Calculated properties

At the r2SCAN+U level, Rb2VF6 (space group I4/mmm) shows a ΔEf of -3.2 eV atom⁻¹.
At the r2SCAN level, RbCuCN2 (space group No. 194) (no spin) shows a calculated density of 2.30 g/cm3 and a cohesive energy per atom of 4.51 eV atom⁻¹.